Calculated properties

Compound; Space group; Case; Theory; Remark; Substitution energy [eV]
In4GaAlAs6; P3m1; Si substituting for In (site 3 of 4), 1 in 12; DFT-PBEsol; doubtful: it includes the strain energy of another functional's geometry; 0.7